Calculated properties

Task: estimate the r²SCAN with HSE06 band edges result for the Vac_N defect in Ba2BN2F [Pnma, #62] (4c position, (x, y, z) = (0.31, 0.25, 0.74), growth chemical potentials minimizing the defect's E_form).
Answer: formation energy with the Fermi level at midgap 0.10 eV